- TlAsI4 in No. 65: PET-OMAD-S (machine-learned potential) (remark: without LO-TO splitting) highest optical phonon frequency at Γ 171 cm-1
- TiReS4 in No. 164: optB88-vdW maximum site-projected spin moment 0.002 μ_B